First-principles data

With HSE06, we obtain for the germanium-magnesium pair (Ge<sub>C</sub>–Mg<sub>C</sub>) in diamond (C) (N↑ − N↓ equivalent to 1 μB at q = -1 and 0 μB at q = -2) (remark: it has rearranged away from the named sites; the pair isn't bound at some charges) a trap level E<sub>t</sub> − E<sub>v</sub> (-/2-) of 4.89 eV and a trap depth E<sub>c</sub> − E<sub>t</sub> (-/2-) of 0.41 eV.